Simulation summary

compound, symmetry, case, functional, remark, result
Hg2MgBe2Se3Te2, Cm, -, DFT (r2SCAN), -, mean atomic volume 25.7 Å³/atom
RbAgF3, I4/mcm, -, r2SCAN+rVV10, -, DOS near E_F (about ±0.4 eV) 0.267 states/eV per atom
PtZn3, Pm-3m, "neutral oxygen interstitial, supercell size: 32 atoms", HSE12s, doubtful, DOS near E_F (about ±0.4 eV) 0.202 states/eV per atom
Zn8Se3Te5, P3m1, "substitutional phosphorus on the tellurium site (site 5 of 5), 1/15 substitution", DFT (r2SCAN), -, substitution energy 1.11 eV
Hf2Zn (100) surface, I4/mmm, 9.6 Å thick layer, DFT (PBEsol), -, WF 3.67 eV
Mg8Au3Bi2, Cmmm, -, DFT (r2SCAN), -, DOS near E_F (about ±0.4 eV) 0.254 states/eV per atom
MgHf4Zr5, P4/mmm, "neutral nitrogen interstitial, 40-site supercell, all Δμ = 0 relative to the elemental phases", r2SCAN+SOC, doubtful: it includes the strain energy of another functional's geometry, energy of formation -4.09 eV
CaPdPtGe2 (100) surface, I-4m2, 6.4 Å thick layer, DFT (r2SCAN), -, E_surf 1.00 J m⁻²
TaNb2Mo2W, C2/m, -, DFT (PBEsol), -, formation energy per atom -0.08 eV/atom
PdGaF6, P-1, "neutral fluorine vacancy defect (site 2 of 3), 32-site supercell, all Δμ = 0 relative to the elemental phases", SevenNet-0 (machine-learned potential), -, energy of formation 2.03 eV
Ba3IrO6 (010) surface, C2/m, 9.0 Å thick layer, HISS, not the ground state, magnetization M 0.30 μB per atom
In2Al5GaSb2As6, Fmm2, -, mBEEF, -, mean atomic volume 25.7 Å³/atom
orthorhombic KCNS (010) surface, -, 16.4 Å thick layer, DFT (PBEsol), -, CBM depth below vacuum 1.90 eV
ScAlGe (001) surface, I4/mmm, 13.7 Å thick layer, WC, -, DOS near E_F (about ±0.2 eV) 0.473 states/eV per atom
Sc3Zn4Si2, P-62m, -, PBEsol+SOC, doubtful: it includes the strain energy of another functional's geometry, formation energy per atom -0.61 eV/atom
Mg6Ag2Ga, P-3m1, "neutral silver antisite on the magnesium site (next to 4 Ag, 3 Ga and 7 Mg), supercell size: 36 atoms", DFT (LDA), -, DOS near E_F (about ±0.4 eV) 0.280 states/eV per atom